DFT results

compound, symmetry, theory, modulus of rigidity (G) [GPa], elastic modulus [GPa]
Cu₇Ge, "Fm3̄m, No. 225", r2SCAN, 49, 133
Zr2Ni2In, P4/mbm, r2SCAN, 65, 168
zirconium nitride fluoride (ZrNF), "P2₁/c, No. 14", r2SCAN, 66, 173
Lu₂Co₂I, "P6₃/mmc, No. 194", r2SCAN, 30, 78
SrPt₂O₆, "P3̄1m, No. 162", r2SCAN, 39, 104
ZrCr₂, "Cmcm, No. 63", r2SCAN, 47, 118
calcium cyanamide (CaCN₂), "R3̄m, No. 166", r2SCAN, 19, 53
K₄BaSb₂, "R3̄m, No. 166", r2SCAN+rVV10, 9, 24